Calculations on the surface reaction CHC_ads → C2_ads + H_ads on Ru(0001) with 11.8 × 10¹⁴ cm⁻² of preadsorbed F (A = 1.02 nm²) with RPBE//rev-vdW-DF2 (remark: the layer rearranges into a higher form than its reference, and a lower one may exist) yield an activation barrier relative to the adsorbed reactant of 2.08 eV, an E<sub>TS</sub> − E(separately adsorbed products) of 0.27 eV and a transition-state energy relative to that on the clean surface, both referenced to the gas phase of 2.93 eV.